Compound  System  Theory  Result
Al2SeS  sheet  DFT (PBEsol)  mean in-plane Young's modulus of the sheet 75.73 N/m
ordered W0.5Mo0.5Te2  sheet  MACE-MPA-0+D3(BJ) (machine-learned potential)  mean in-plane Young's modulus of the sheet 71.01 N/m
ZrSSe  sheet  SevenNet-0 (machine-learned potential)  mean in-plane Young's modulus of the sheet 48.22 N/m
boron antimonide  sheet  r2SCAN meta-GGA  mean in-plane Young's modulus of the sheet 92.83 N/m
HfSn2Se6 (hafnium tin selenide)  sheet  DFT (PBEsol)  mean in-plane Young's modulus of the sheet 50.27 N/m
indium(I) chloride  sheet  DFT-LDA  mean in-plane Young's modulus of the sheet 10.90 N/m
SnSSe  sheet  DFT (PBE)  mean in-plane Young's modulus of the sheet 59.61 N/m
tantalum ditelluride  sheet  PET-OMat-S (machine-learned potential)  mean in-plane Young's modulus of the sheet 40.18 N/m
antimony(III) telluride  sheet  DFT (PBEsol)  mean in-plane Young's modulus of the sheet 59.17 N/m
tantalum diselenide  sheet  PET-OMAD-S (machine-learned potential)  mean in-plane Young's modulus of the sheet 70.24 N/m
WSeTe  sheet  DFT (PBE)  mean in-plane Young's modulus of the sheet 101.6 N/m
boron nitride  sheet  rSCAN  mean in-plane Young's modulus of the sheet 292.9 N/m
indium monoselenide  sheet  DFT (PBE)  mean in-plane Young's modulus of the sheet 45.89 N/m
ZrS2  sheet  DFT (PBE)  mean in-plane Young's modulus of the sheet 72.36 N/m
BiSbS3  sheet  PET-MAD-S 1.6 (machine-learned potential)  mean in-plane Young's modulus of the sheet 52.35 N/m
zirconium diselenide  sheet  RPBE  mean in-plane Young's modulus of the sheet 59.74 N/m
Sc2SeTe2  sheet  DFT (PBE)  mean in-plane Young's modulus of the sheet 69.85 N/m
indium monosulfide  sheet  DFT-LDA  mean in-plane Young's modulus of the sheet 60.63 N/m
molybdenum diselenide  sheet  RPBE  mean in-plane Young's modulus of the sheet 98.26 N/m
molybdenum ditelluride  sheet  DFT (PBE)  mean in-plane Young's modulus of the sheet 78.53 N/m
germanium telluride  sheet  DFT (PBE)  mean in-plane Young's modulus of the sheet 37.95 N/m
VSSe  sheet  DFT (PBE)  mean in-plane Young's modulus of the sheet 83.14 N/m; largest spin moment on one atom 0.904 μB
W2SSe3  sheet  GFN1-xTB (tight binding)  mean in-plane Young's modulus of the sheet 108.6 N/m
PtSSe  sheet  DFT-LDA  mean in-plane Young's modulus of the sheet 74.02 N/m